Calculated properties

WC gives rhombohedral SnGe<sub>7</sub> (tin germanide) (R3) a density of electronic states g(E) within roughly 0.2 eV on either side of the Fermi level of 0.250 states/eV per atom. rVV10 predicts that rhombohedral In<sub>2</sub>N (indium nitride) (R-3m) has a density of electronic states g(E) within roughly 0.2 eV on either side of the Fermi level of 0.289 states/eV per atom. mTASK predicts that Ag2CoSn (P63/mmc) (on the lattice of Mg2CoSn) has a density of electronic states g(E) within roughly 0.2 eV on either side of the Fermi level of 0.422 states/eV per atom, a near-E<sub>F</sub> spin polarization of -33.64 % and a largest on-site spin moment of 1.783 μB. AM05 gives hexagonal Y<sub>3</sub>ZnGa<sub>3</sub>Ge<sub>2</sub> (yttrium zinc gallium germanide) (P-62m) a density of electronic states g(E) within roughly 0.2 eV on either side of the Fermi level of 0.348 states/eV per atom.